According to r²SCAN+rVV10, Ba4SnS5 in I4 has an occupation n_5p per Ba atom of 6.0, an occupied Ba 5p band center relative to the valence band maximum of -12.20 eV, an occupation n_5s per Sn atom of 1.9, an occupied Sn 5s band center relative to the valence band maximum of -5.02 eV, an occupation n_5p per Sn atom of 1.8 and an occupation n_3p per S atom of 5.3.
At the DFT (r2SCAN) level, SrHg2CdF8 in I-4m2 shows an occupation n_5d per Hg atom of 9.9, an occupied Hg 5d band center relative to the valence band maximum of -3.28 eV, an occupation n_4d per Cd atom of 10, an occupied Cd 4d band center relative to the valence band maximum of -5.04 eV, an occupation n_2p per F atom of 5.7 and an occupied F 2p band center relative to the valence band maximum of -1.88 eV.